First-principles data

[ωB97M-V/SMD//B3LYP-D4 with no outer waters] water-solvated [WO(C6H6O7)(OH)(H2O)] complex, distorted octahedral, doublet, ligand bound by 1 alcohol OH and 2 carboxyl O, protonated at carboxyl O and coordinated alcohol O; ligand, in any protonation state: citrate: smallest Wiberg bond index for carboxy O atoms bound to W = 0.48, highest WBI among the bonds from W to the ligand's carboxyl O atoms = 0.59, Wiberg bond order from W to the ligand's alcohol OH = 0.20, Wiberg bond order between W and the oxo ligand = 1.83, Wiberg index for the tungsten–hydroxide bond = 0.78, W–O(water) Wiberg bond order = 0.40